Compound & Space group & Theory & d$_h$ [pC/N] & Largest shear component of the piezoelectric tensor d$_{ij}$ [pC/N] & max. thickness-shear k² [%] \\
\hline
MgZn$_7$O$_8$ & Cm & r2SCAN & 0.4 & 17.3 & 15.9 \\